When the Ca5Sr (100) surface (C2/m, #12) (t_film = 13.0 Å) is calculated with PET-OMat-S (machine-learned potential), the surface energy is 0.34 J/m².